First-principles data

Al3Ir [P6_3/mmc], substitutional Al on the Ir sublattice paired with a single Ir vacancy / r2SCAN meta-GGA (remark: not checked against measurements; its lowest form is Al vacancy plus 2 × Al on Ir's site; a lower path may exist; may depend on the cell's size; may not be converged with the cell's size; the crystal distorts easily, so it may depend on the cell; an unusually large prefactor, for which the harmonic approximation is untested) / Vineyard attempt frequency (in the basal plane) 530000 THz